| Formula | Symmetry | Case | Functional | Result |
|---|---|---|---|---|
| rhombohedral Ga5N2Sb3 | No. 160 | - | DFT-PBEsol | density of states within about 0.2 eV of the Fermi level 0.174 states/eV per atom |
| tetragonal In3AuSb4 | No. 121 | - | r2SCAN+SOC | density of states within about 0.2 eV of the Fermi level 0.486 states/eV per atom |
| cubic Ti2TaSn | No. 225 | - | HSE12 | density of states within about 0.2 eV of the Fermi level 0.616 states/eV per atom; mean Fermi velocity 4.143 10⁵ m/s |
| TaVMn | Imma | - | WC | density of states within about 0.2 eV of the Fermi level 1.021 states/eV per atom |
| orthorhombic V3Ag | No. 65 | at the lattice parameters of V3Zn | HSE12s | density of states within about 0.2 eV of the Fermi level 0.624 states/eV per atom; mean Fermi velocity 4.734 10⁵ m/s |
| orthorhombic ordered ScSi0.5Ge0.5 | No. 38 | - | MS2 | density of states within about 0.2 eV of the Fermi level 0.475 states/eV per atom; mean Fermi velocity 4.732 10⁵ m/s |
| monoclinic ordered GeS1.5Te0.5 | No. 6 | at the lattice parameters of Hf2S3Te | optB88-vdW | density of states within about 0.2 eV of the Fermi level 0.303 states/eV per atom |
| tetragonal ordered Ca0.5Sr1.5Zn | No. 99 | - | WC | density of states within about 0.2 eV of the Fermi level 0.813 states/eV per atom |